[transition-state theory on ωB97M-V//PBE0-D3(BJ)] gas-phase reaction Ta(OEt)5 + H2S → Ta(OEt)4(SH) + EtOH (remark: not checked against measurements; the saddle lies below the separated products; the barrier from the reactants' complex may be much higher): log10 of the pseudo-first-order rate constant in s⁻¹ at 100 Pa of co-reactant and 200 °C = -0.2, log10 of the pseudo-first-order rate constant in s⁻¹ at 100 Pa of co-reactant and 300 °C = 0.2, log10 of the pseudo-first-order rate constant in s⁻¹ at 100 Pa of co-reactant and 400 °C = 0.4
[transition-state theory on ωB97M(2)//PBE0-D3(BJ)] gas-phase reaction SiMe2Cl2 + H2O → SiMe2Cl(OH) + HCl (remark: not checked against measurements; the barrier from the reactants' complex may be much higher): log10 of the pseudo-first-order rate constant in s⁻¹ at 100 Pa of co-reactant and 200 °C = -5.4, log10 of the pseudo-first-order rate constant in s⁻¹ at 100 Pa of co-reactant and 300 °C = -4.1, log10 of the pseudo-first-order rate constant in s⁻¹ at 100 Pa of co-reactant and 400 °C = -3.1